First-principles data

[r2SCAN+rVV10] monoclinic InPt₂Sr₂ (C2/c): net moment = 0.00 μB/atom
[r2SCAN+rVV10] Ag2HgSI2 (Cmc21): net moment = 0.00 μB/atom
[r²SCAN] tetragonal H₂Na₄P₄Ru (P4/mnc) (remark: the magnetic order is undecided): net moment = 0.13 μB/atom
[r2SCAN+U] monoclinic Ga₃LiNi₈O₁₆ (Pm): net moment = 0.21 μB/atom